ferroelectric LiTaO3 (space group R3c), Au on Ta's site by r²SCAN => d_min(Au–O), q = +3 1.97 Å, magnitude of the Au displacement from its lattice site for defect charge +3 0.17 Å, d_min(Au–O), q = +2 1.97 Å, magnitude of the Au displacement from its lattice site for defect charge +2 0.10 Å, d_min(Au–O), q = +1 1.98 Å, magnitude of the Au displacement from its lattice site for defect charge +1 0.11 Å